Simulation summary

| crystal | space group | system | functional | remark | result |
|---|---|---|---|---|---|
| A-lanthanum sesquioxide | - | O–O complex (O_i–O_i), charge state -1, total spin 1/2, approximate point group C1 | PBEsol on HSE06 geometries | this charge is never the stable one | total net spin on lanthanum atoms 0.00 electrons; total net spin on oxygen atoms 1.00 electrons |
| monoclinic ZrO2 | P21/c | La on Zr's site next to Ta on Zr's site, charge -1, spin 1/2, about C1 symmetry | hybrid DFT (HSE06) | - | total net spin on lanthanum atoms 0.00 electrons; total net spin on oxygen atoms 0.25 electrons; total net spin on tantalum atoms 0.64 electrons; total net spin on zirconium atoms 0.11 electrons |